costibite CoSbS, neutral S antisite on the Sb site (SSb), supercell size: 24 atoms, reference: pure elements by GGA-PBE (remark: doubtful: it includes the strain energy of another functional's geometry) → formation enthalpy -0.28 eV
CaCN2 (space group R-3m), B dopant on a C site (BC), 1 out of 8 by r²SCAN → net spin magnetization integrated over the cell 1 μB, maximum spin magnetic moment on a single atom 0.265 μB
InGaScAlO6 (space group Cm) by GGA-PBE (remark: doubtful) → hole effective mass (harmonic mean over directions) 3.760 mₑ
WMoGe2Si2 (space group P4mm), neutral Ge-on-Si antisite (next to 5 Ge, 4 Mo and 1 W), 24-atom cell by r²SCAN → electronic density of states near the Fermi level (within about 0.4 eV) 0.150 states/eV per atom